DFT results

When MoH2 (Fm-3m) is calculated with r2SCAN, the r2SCAN superconducting gap anisotropy on the Fermi surface is 41 %, the superconducting coherence length in the clean limit is 34 nm, the r2SCAN London penetration depth λ_L in the clean limit is 38 nm, the electron–phonon coupling constant times mean square phonon energy in r2SCAN is 1483 meV² and the ω_log (r2SCAN) is 17.9 meV.